Simulation summary

ordered LaPdPtGa₁.₅Al₁.₅ (space group #164); PW91 (remark: doubtful: it includes the strain energy of another functional's geometry); mixing enthalpy with respect to P6/mmm La₂Pd₄Ga₃Al₃ and P6/mmm La₂Pt₄Ga₃Al₃: -4.401 meV/atom